Computed values

crystal & theory & remark & ΔrE for separately adsorbed species [eV] \\
\hline
the reaction SiClCH3* → CH3* + SiCl* on Si-terminated MnP-type RhSi(011) (axes b < a < c) & rev-vdW-DF2 & not checked against measurements & 0.12 \\